Computed values

| Formula | Symmetry | System | Functional | Remark | Result |
|---|---|---|---|---|---|
| nickel disilicide | Fm-3m | C_i, lowest-energy site, C coordinated by 3 Si and 1 Ni, C referenced to diamond | RPBE on rescaled r2SCAN geometries | not checked against measurements | energy of solution ΔE_sol (ZPE not included) 3.18 eV |
| additional iridium atom in the amorphous TiSi2O6 matrix | - | in charge state -1, EF = (E_VBM + E_CBM)/2, averaged over the most favourable site per cell | PBEsol on r2SCAN geometries | not checked against measurements; a learned potential made the glass; the glass settled further in some cells | heat of solution relative to bulk Ir 4.66 eV; E_sol (ref. free Ir atom) -3.72 eV |
| interstitial Ge atom in Si-rich hydrogenated amorphous silicon nitride (a-SiN:H) containing 13 at.% H | - | in charge state +2, EF = (E_VBM + E_CBM)/2, averaged over the most favourable site per cell | HSE06 on r2SCAN geometries | not checked against measurements; the glass is a bond-switching model | E_sol (ref. free Ge atom) -0.33 eV |
| zirconium disilicide | Cmcm | Ta_Zr | DFT-r2SCAN | not checked against measurements | dissolution energy of Ta with elemental bulk Ta and Zr as reference states 1.38 eV |
| additional germanium atom in the amorphous In2O3 matrix | - | in charge state +4, EF = (E_VBM + E_CBM)/2, averaged over the most favourable site per cell | DD-PBE0 on r2SCAN geometries | not checked against measurements; a learned potential made the glass | E_sol (ref. free Ge atom) -9.40 eV |
| AlSc | Pm-3m | Be_Al, rich limits from the elemental reference phases or the onset of spontaneous vacancy formation, neglecting secondary compound phases | RPBE on r2SCAN geometries | not checked against measurements | solution energy of Be under Sc-rich conditions, relative to bulk Be -0.13 eV; solution energy of Be under Al-rich conditions, relative to bulk Be 0.73 eV |
| WC | P-6m2 | Br trapped at a vacancy of C, Br next to 6 W and 8 C, including the vacancy's formation, Br taken from Br2 gas, removed C referred to the pure element | DFT-r2SCAN | not checked against measurements | energy of solution ΔE_sol (ZPE not included) 5.82 eV; solution energy E_sol including zero-point energy 5.88 eV |
| additional nickel atom in the amorphous Al2SiO5 matrix | - | in charge state +3, EF = (E_VBM + E_CBM)/2, averaged over the most favourable site per cell | HSE06 on r2SCAN geometries | not checked against measurements; a learned potential made the glass | E_sol (ref. free Ni atom) 0.76 eV |
| hafnium metal | P63/mmc | Li_Hf | DFT-r2SCAN | not checked against measurements | dissolution energy of Li, referenced to bulk Li 0.90 eV |
| molybdenum | Im-3m | Ca_Mo | optB86b-vdW on r2SCAN geometries | not checked against measurements | dissolution energy of Ca, referenced to bulk Ca 2.38 eV |
| AlIr | Pm-3m | Ni_Ir | PBEsol on r2SCAN geometries | not checked against measurements; may not be converged with the cell's size | dissolution energy of Ni with elemental bulk Ni and Ir as reference states 0.51 eV |
| iridium monosilicide | Pnma | Y_Si | PBEsol on r2SCAN geometries | not checked against measurements | dissolution energy of Y with elemental bulk Y and Si as reference states 1.88 eV |
| purple gold | Fm-3m | Li_Au | optB86b-vdW on r2SCAN geometries | not checked against measurements | dissolution energy of Li with elemental bulk Li and Au as reference states 2.22 eV |
| additional iron atom in the amorphous Si3N4 matrix | - | in charge state +2, EF = (E_VBM + E_CBM)/2, averaged over the most favourable site per cell | PBEsol on r2SCAN geometries | not checked against measurements; a learned potential made the glass; the guest binds to a flaw of the glass in some cells | heat of solution relative to bulk Fe 2.43 eV; E_sol (ref. free Fe atom) -3.23 eV |
| amorphous Si40O70 (SiOₓ, x = 1.75) | - | one HF molecule, deepest energy well in a single cell, centered 2.54 Å from the closest atom of the undisturbed matrix, with a closest contact of 1.63 Å between H and O | r2SCAN+rVV10 | not checked against measurements; the glass is a bond-switching model | dissolution energy (referenced to the free gas, negative if favorable) -0.56 eV; ZPE term in the dissolution energy 0.08 eV |
| tantalum disilicide | P6222 | Ca_Ta, rich limits from the elemental reference phases or the onset of spontaneous vacancy formation, neglecting secondary compound phases | PBEsol on r2SCAN geometries | not checked against measurements | solution energy of Ca under Ta-rich conditions, relative to bulk Ca 2.64 eV; solution energy of Ca under Si-rich conditions, relative to bulk Ca 0.89 eV |
| niobium(IV) carbide | Fm-3m | N at a vacancy trap on the C sublattice, N adjacent to 6 Nb, relative to the defect-free crystal and gas-phase N2, pure C as reservoir for the removed C | RPBE on rescaled r2SCAN geometries | not checked against measurements; the defect's cell may have distorted, which slightly raises its energy | energy of solution ΔE_sol (ZPE not included) -0.42 eV; heat of solution with the ZPE correction calculated in r2SCAN -0.42 eV |
| molybdenum mononitride | Pnma | P at a vacancy trap on the N sublattice, P coordinated by 6 Mo and 6 N, vacancy formation energy included, P from PH3 releasing H2, removed N referenced to elemental N | RPBE on rescaled r2SCAN geometries | not checked against measurements; the defect's cell may have distorted, which slightly raises its energy | energy of solution ΔE_sol (ZPE not included) 1.90 eV; heat of solution with the ZPE correction calculated in r2SCAN 1.76 eV |
| rhodium aluminide | Pm-3m | Nb_Al, rich limits from the elemental reference phases or the onset of spontaneous vacancy formation, neglecting secondary compound phases | optB86b-vdW on r2SCAN geometries | not checked against measurements | solution energy of Nb under Rh-rich conditions, relative to bulk Nb 0.08 eV; solution energy of Nb under Al-rich conditions, relative to bulk Nb 1.81 eV |
| TiRu | Pm-3m | Mg_Ru, rich limits from the elemental reference phases or the onset of spontaneous vacancy formation, neglecting secondary compound phases | RPBE on r2SCAN geometries | not checked against measurements | solution energy of Mg under Ru-rich conditions, relative to bulk Mg 2.12 eV; solution energy of Mg under Ti-rich conditions, relative to bulk Mg 0.64 eV |
| non-crystalline ZrSiO4 | - | one H2O molecule, deepest energy well in a single cell, centered 2.35 Å from the closest atom of the undisturbed matrix, with a closest contact of 1.55 Å between H and O | r2SCAN+rVV10 | not checked against measurements; a learned potential made the glass; for the intact gas, which may also react with the glass | dissolution energy (referenced to the free gas, negative if favorable) -1.33 eV; ZPE term in the dissolution energy 0.12 eV |
| cobalt disilicide | Fm-3m | Zn_i | optB86b-vdW on r2SCAN geometries | not checked against measurements; it pushes an atom of Co off its site | dissolution energy of Zn, referenced to bulk Zn 1.63 eV |
| HfB2 | P6/mmm | W on Hf's site | DFT-r2SCAN | not checked against measurements; may not be converged with the cell's size | dissolution energy of W with elemental bulk W and Hf as reference states 2.98 eV |
| tungsten semicarbide | P-31m | Au_W, rich limits from the elemental reference phases or the onset of spontaneous vacancy formation, neglecting secondary compound phases | PBEsol on r2SCAN geometries | not checked against measurements | solution energy of Au under W-rich conditions, relative to bulk Au 2.69 eV; solution energy of Au under C-rich conditions, relative to bulk Au 2.59 eV |